Q: What does transition-state theory on rev-vdW-DF2 on r2SCAN+rVV10 geometries give for one HF molecule in SiOCN (amorphous, 11 at% H, model formula Si40O40N18C10H14) (remark: not checked against measurements; the glass is a bond-switching model; may hold only below about 10^0 Pa; for the intact gas, which may also react with the glass; uncertain by an order of magnitude or more; a real film may be far more permeable; in some cells one of the path's saddles is unconfirmed, so the barrier may be too low, or the gas only turns or shifts at the saddle)?
A: The log10 of the permeation coefficient in mol/(m·s·Pa) (low-pressure limit, 25 °C, median of 5 cells) is -12.6.

Q: What does r2SCAN+rVV10 give for a surface Al atom (bonded to 3 O, and to C of the adsorbate; 0.4 Å above the adsorbate-free surface's top heavy atom; one of 3 alike) beside intact adsorbed AlMe3 on clean α-Al2O3(0001) surface (coverage 0.73 per nm²) (remark: at best metastable, as a reacted form is lower)?
A: The shortest Al-O bond distance is 1.71 Å, the distance from Al to its farthest bonded O neighbor is 1.78 Å and the length of the Al-C bond to the adsorbed species is 2.13 Å.

Task: estimate the r2SCAN+rVV10 on rev-vdW-DF2 geometries result for an ordered monolayer of the phosphonic acid C11H23O3P (R-PO(OH)2 → RPO3H* + H*, R = undec-10-enyl, H* on a surface anion) on clean (-111) surface of monoclinic HfO2 (4.58 molecules per nm², 2 per cell) (remark: not checked against measurements; a proton has passed between the heads, so the equation gives their average form).
Answer: reaction energy per molecule relative to the uncoated surface and gas-phase molecules (negative = favorable) -3.66 eV

Q: What does HSE06 give for missing O atom with H added, near the boundary of amorphous HfO2 on amorphous In2O3 (5.4 Å into the amorphous HfO2 from interface 1) (remark: one site in one model; a nearby site is lower; a lower state of another sort isn't counted; a lower structure may be missing; the passivant doesn't stay bonded at the defect; binding against interstitial H probably comes from the glass's unlike sites, not an attraction; includes a wider rearrangement of the stack; not checked against measurements)?
A: The hydrogen binding energy with respect to interstitial H 5.4 Å into amorphous HfO2 (positive = bound), Fermi level in the middle of the amorphous In2O3 band gap is 1.69 eV.